PBEsol gives N2 O1 Si1 Zr1 [Cc, no. 9] a mean bond length at the Zr site for 4-fold coordination of 2.072 Å.
PBE predicts that ZrTi2Si3O12 [P1] has a mean bond length at the Zr site for 4-fold coordination of 1.956 Å.
PBE predicts that ZrGeSi4N8 [P1] has a mean bond length at the Zr site for 4-fold coordination of 2.023 Å.
PBEsol predicts that N4 Si2 Zr1 [P21/m, no. 11] has a mean bond length at the Zr site for 4-fold coordination of 2.054 Å.
PBEsol predicts that Ge1 N4 O2 Si2 Zr1 [P1, no. 1] has a mean bond length at the Zr site for 4-fold coordination of 2.029 Å.
PBEsol predicts that Cu2 Hf1 Zr3 [Cm, no. 8] has a mean bond length at the Zr site for 4-fold coordination of 2.790 Å and a mean bond length at the Hf site for 4-fold coordination of 2.731 Å.
PBEsol gives Ge1 N8 Si2 Zr3 [Pm, no. 6] a mean bond length at the Zr site for 4-fold coordination of 2.051 Å.